Simulation summary

TiGeN₂O [Cc]
functional: DFT (PBEsol)
remark: doubtful
CBM effective mass: 2.09 m₀

Sn₂TiS₆ [C2/m], 2D slab, 1 layer
functional: r2SCAN+D3(BJ)
CBM effective mass: 0.87 m₀

ordered AlAs₀.₂₅P₀.₅Sb₀.₂₅ [Pmm2]
functional: DFT (PBEsol)
CBM effective mass: 0.26 m₀

Si₂COS [Cc]
functional: LAK
remark: doubtful
CBM effective mass: 0.67 m₀

Cd₃ZnMg₂SSe₅ [P3m1]
functional: r2SCAN+rVV10
CBM effective mass: 0.17 m₀

tetradymite-type Bi₂Te₂Se, 2D slab, 3 layers
functional: r2SCAN+D3(BJ)
CBM effective mass: 0.10 m₀

zirconium nitride chloride [R3̄m], 2D slab, 2 layers
functional: r2SCAN+rVV10
CBM effective mass: 0.54 m₀

Mg₆SSe₂Te₃ [Cm]
functional: GLLB-SC
CBM effective mass: 0.26 m₀

SnTiSrBaO₆ [F4̄3m]
functional: PBE+U
CBM effective mass: 0.49 m₀

ordered InSe₀.₇₅S₀.₂₅ [Pm], 2D slab, 1 layer
functional: r2SCAN+D3(BJ)
CBM effective mass: 0.22 m₀

BaSc2HfO6 [Pmc21]
functional: DFT (PBEsol)
CBM effective mass: 1.28 m₀

MgZn2HgTe4 [I-42m]
functional: DFT (PBE)
CBM effective mass: 0.09 m₀

In2AlGaO6 [R3]
functional: DFT (PBEsol)
CBM effective mass: 0.23 m₀

ordered Al₀.₈Ga₀.₂As₀.₂Sb₀.₈ [Cm]
functional: DFT (PBEsol)
CBM effective mass: 0.21 m₀

Al4AsP3 [Cm]
functional: r2SCAN meta-GGA
remark: doubtful
CBM effective mass: 0.32 m₀

ZnCdMgO₃ [Cm]
functional: r2SCAN meta-GGA
CBM effective mass: 0.24 m₀

ordered ScGa₀.₅Al₀.₅O₃ [R3]
functional: WC
CBM effective mass: 0.59 m₀

BiSnSbTe₄ [P2₁/m]
functional: r2SCAN+rVV10
CBM effective mass: 0.13 m₀

ordered Cd₀.₅Hg₀.₂₅Zn₀.₂₅S₀.₅Se₀.₅ [Aem2]
functional: DFT (PBEsol)
CBM effective mass: 0.05 m₀

orthorhombic GeS [Pnma], sheet, 3 layers
functional: rVV10
remark: doubtful
CBM effective mass: 1.69 m₀

half-Heusler LiZnAs [F-43m]
functional: SCAN
CBM effective mass: 0.08 m₀

ordered Sn₀.₂₅Ge₀.₅Si₀.₂₅O₂ [P2]
functional: r2SCAN meta-GGA
CBM effective mass: 0.24 m₀

ordered Mg₀.₈Zn₀.₂O [C2/m]
functional: r2SCAN meta-GGA
CBM effective mass: 0.35 m₀

Ba2SrHf2TiO9 [Cmmm]
functional: rSCAN
remark: doubtful: the result may have an error that comes from the set-up or the analysis
CBM effective mass: 1.11 m₀